Computed values

ωB97M-V//ωB97X-D3(BJ) gives the gas-phase reaction Ir(CO)⁻ → Ir⁻ + CO (remark: not checked against measurements; unsure, as CCSD(T) disagrees; includes a large, rough spin-orbit shift) a ΔE of dissociation at 0 K of 1.98 eV.